compound; space group; system; method; remark; result
ScAl₃; No. 221; Cᵢ diffusion, p(CH₄) = p(H₂) = 1 bar, assuming a dilute solution and no compound formation; r²SCAN+rVV10 + harmonic transition-state theory on rescaled r²SCAN geometries and vibrations; not checked against measurements; "log10 of the permeability in atoms/(m s) (100 °C) -22.3; log10 of the permeability in atoms/(m s) (400 °C) 0.3; log10 of the permeability in atoms/(m s) (800 °C) 11.0"
AlIr; No. 221; Pᵢ diffusion, p(PH₃) = p(H₂) = 1 bar, assuming a dilute solution and no compound formation; r²SCAN+rVV10 + harmonic transition-state theory on rescaled r²SCAN geometries and vibrations; "not checked against measurements; the real crystal is probably full of vacancies, unlike this ideal one; the small cell strains the interstitial, raising its energy; the small cell strains the saddle, raising its energy"; "log10 of the permeability in atoms/(m s) (100 °C) -77.6; log10 of the permeability in atoms/(m s) (400 °C) -32.7; log10 of the permeability in atoms/(m s) (800 °C) -11.7"
Cu; No. 225; Nᵢ diffusion, N₂ pressure of 1 bar, dilute limit assumed, compound phases excluded; r²SCAN + harmonic transition-state theory; this method missed its lab check on diffusivities; "log10 of the permeability in atoms/(m s) (100 °C) -22.5; log10 of the permeability in atoms/(m s) (400 °C) -4.0; log10 of the permeability in atoms/(m s) (800 °C) 4.6"
RuSi; No. 221; Sᵢ diffusion, S₂ pressure of 1 bar, dilute limit assumed, compound phases excluded; PBEsol + harmonic transition-state theory on rescaled r²SCAN geometries and vibrations; "not checked against measurements; the small cell strains the interstitial, raising its energy; the small cell strains the saddle, raising its energy"; "log10 of the permeability in atoms/(m s) (100 °C) -71.5; log10 of the permeability in atoms/(m s) (400 °C) -31.9; log10 of the permeability in atoms/(m s) (800 °C) -13.4"
W; No. 229; Pᵢ diffusion, p(PH₃) = p(H₂) = 1 bar, assuming a dilute solution and no compound formation; PBEsol + harmonic transition-state theory on rescaled r²SCAN geometries and vibrations; "not checked against measurements; the barrier differs much at the rougher settings that chose the path"; "log10 of the permeability in atoms/(m s) (100 °C) -55.9; log10 of the permeability in atoms/(m s) (400 °C) -21.1; log10 of the permeability in atoms/(m s) (800 °C) -4.8"
Fe; No. 229; Cᵢ diffusion, FM order, CH₄/H₂ atmosphere with 1 bar of each gas, extrapolated from the dilute limit with compound formation suppressed; PBEsol + harmonic transition-state theory on rescaled RPBE geometries and vibrations; the same calculation in RPBE missed its lab check on diffusivities; "log10 of the permeability in atoms/(m s) (100 °C) -6.4; log10 of the permeability in atoms/(m s) (400 °C) 8.8; log10 of the permeability in atoms/(m s) (800 °C) 16.2"
AlTi; No. 123; Nᵢ diffusion, in the (001) plane, along the fastest direction, NH₃ and H₂ at 1 bar each, hypothetical dilute solid solution with no compound phases; r²SCAN+rVV10 + harmonic transition-state theory on rescaled r²SCAN geometries and vibrations; "not checked against measurements; run without spin, though r2SCAN would give the crystal moments; reaching this path from the most stable site may cost more; beyond the dilute limit, so only a formal value"; "log10 of the permeability in atoms/(m s) (100 °C) 17.8; log10 of the permeability in atoms/(m s) (400 °C) 20.4; log10 of the permeability in atoms/(m s) (800 °C) 21.8"
TiSi₂; No. 63; Oᵢ diffusion, along the fastest direction [001], p(O₂) = 1 bar, assuming a dilute solution and no compound formation; r²SCAN + harmonic transition-state theory; "not checked against measurements; reaching this path from the most stable site may cost more; beyond the dilute limit, so only a formal value"; "log10 of the permeability in atoms/(m s) (100 °C) 17.0; log10 of the permeability in atoms/(m s) (400 °C) 17.2; log10 of the permeability in atoms/(m s) (800 °C) 17.4"
RhSi; No. 62; Oᵢ diffusion, along the [010] axis of most rapid transport, exposed to H₂O and H₂ at 1 bar each, treated as a dilute solid solution with no compound precipitation; PBEsol + harmonic transition-state theory on rescaled r²SCAN geometries and vibrations; "not checked against measurements; rough, as the barrier is comparable to kT"; "log10 of the permeability in atoms/(m s) (100 °C) -19.6; log10 of the permeability in atoms/(m s) (400 °C) -1.9; log10 of the permeability in atoms/(m s) (800 °C) 6.4"
Ti2N; P42/mnm; C migration by the interstitial mechanism, at rest C takes a site of N and pushes that atom out, in the fastest direction, along [001], under 1 bar each of CH4 and H2, as if the solution stayed dilute and no compound formed; RPBE + harmonic transition-state theory on rescaled r²SCAN geometries and vibrations; "not checked against measurements; the lowest interstitial has a host atom off its site, which may take a high barrier to reach; in the undisturbed crystal it would dissolve less, bind to vacancies much more strongly and perhaps move faster; reaching this path from the most stable site may cost more; beyond the dilute limit, so only a formal value"; "log10 of the permeability in atoms/(m s) (400 °C) 16.3; log10 of the permeability in atoms/(m s) (800 °C) 20.7"
TaN; P-6m2; F migration by the interstitial mechanism, in the fastest direction, along [001], under 1 bar of F2, as if the solution stayed dilute and no compound formed; RPBE + harmonic transition-state theory on rescaled r²SCAN geometries and vibrations; "not checked against measurements; a lower path may have been missed"; "log10 of the permeability in atoms/(m s) (100 °C) -48.7; log10 of the permeability in atoms/(m s) (400 °C) -19.1; log10 of the permeability in atoms/(m s) (800 °C) -5.3"
Nb₂N; No. 162; Hᵢ diffusion, tunneling neglected, fastest direction, which lies in the (001) plane, at 1 bar H₂, assuming a dilute solution and no compound formation; r²SCAN+rVV10 + harmonic transition-state theory on rescaled r²SCAN geometries and vibrations; "not checked against measurements; reaching this path from the most stable site may cost more"; "log10 of the permeability in atoms/(m s) (100 °C) 12.3; log10 of the permeability in atoms/(m s) (400 °C) 15.2; log10 of the permeability in atoms/(m s) (800 °C) 16.5"